Simulation summary

* Ba₂VO₄ (P2₁/c, no. 14): r²SCAN+U (remark: the magnetic order is undecided) net magnetic moment μ 0.00 μB/atom
* Zn₃MoO₆ (P3, no. 143): DFT (r2SCAN) net magnetic moment μ 0.00 μB/atom
* SrHfTa₂O₆ (Pmmm, no. 47): r²SCANh net magnetic moment μ 0.00 μB/atom
* Mg₂HfSe₄ (Cmmm, no. 65): r²SCAN+rVV10 net magnetic moment μ 0.00 μB/atom
* zircon-type scandium arsenate: DFT (r2SCAN) net magnetic moment μ 0.00 μB/atom
* Cu₃FeGa₄O₉ (P6̄m2, no. 187): r²SCAN+U net magnetic moment μ 0.00 μB/atom
* MnCuZnP₂ (Cm, no. 8): r²SCAN+rVV10 net magnetic moment μ 0.00 μB/atom
* CaCo₃Cu₅ (P3m1, no. 156): DFT (r2SCAN) (remark: the magnetic order is undecided) net magnetic moment μ 0.59 μB/atom
* LaFe₃O₆ (C2, no. 5): DFT (r2SCAN) net magnetic moment μ 0.00 μB/atom
* Rh₂WO₆ (P4₂/mnm, no. 136): DFT (r2SCAN) net magnetic moment μ 0.00 μB/atom
* ZnNiFeGaO₅ (P3m1, no. 156): r²SCAN+U net magnetic moment μ 0.22 μB/atom
* MgNiFeRuO₆ (R3, no. 146): hybrid DFT (HSE06) net magnetic moment μ 0.60 μB/atom
* Mn₄Cu₂Au₂N (I4/mmm, no. 139): DFT (r2SCAN) net magnetic moment μ 0.00 μB/atom
* Tl₂MoO₆ (Pbcn, no. 60): DFT (r2SCAN) net magnetic moment μ 0.00 μB/atom
* Ba₂NiTe₃O₁₂ (R3̄m, no. 166): r²SCAN+U (remark: the magnetic order is undecided) net magnetic moment μ 0.00 μB/atom
* GaTiAsO₆ (P3̄1c, no. 163): r²SCAN+rVV10 net magnetic moment μ 0.00 μB/atom
* MnFe₄N₅ (I4̄, no. 82): DFT (r2SCAN) net magnetic moment μ 0.00 μB/atom
* Lu₂Sc₆AlN₉ (R3̄, no. 148): hybrid DFT (HSE06) net magnetic moment μ 0.00 μB/atom
* digallium pentatelluride (I4/m, no. 87): r²SCAN+rVV10 net magnetic moment μ 0.00 μB/atom
* CrRu₃Si₃ (Pnma, no. 62): DFT (r2SCAN) net magnetic moment μ 0.00 μB/atom
* MgNiAl₅ (P4/mmm, no. 123): DFT (r2SCAN) net magnetic moment μ 0.00 μB/atom
* Y2O3 (P63/mmc): DFT (r2SCAN) net magnetic moment μ 0.00 μB/atom
* NdMo₂O₇ (Cmcm, no. 63): DFT (r2SCAN) (remark: 4f moments left out) net magnetic moment μ 0.00 μB/atom
* CaSc2Ni (Pmc21): DFT (r2SCAN) net magnetic moment μ 0.06 μB/atom
* LaYH4 (I41/amd): DFT (r2SCAN) net magnetic moment μ 0.00 μB/atom
* Ti3V2O8 (P42/nnm): r²SCAN+U net magnetic moment μ 0.00 μB/atom
* FeGaGe₂ (P4₂/mnm, no. 136): DFT (r2SCAN) net magnetic moment μ 0.47 μB/atom
* MnP-type molybdenum monoarsenide: r²SCAN+rVV10 net magnetic moment μ 0.00 μB/atom
* NdYSc₂O₆ (P2₁/m, no. 11): DFT (r2SCAN) (remark: 4f moments left out) net magnetic moment μ 0.00 μB/atom
* Mn3O2(OH)2 (I213): r²SCAN+U net magnetic moment μ 0.00 μB/atom
* V2RuGe6 (C222): DFT (r2SCAN) net magnetic moment μ 0.00 μB/atom
* Ti2SeS2 (P-1): r²SCAN+rVV10 net magnetic moment μ 0.00 μB/atom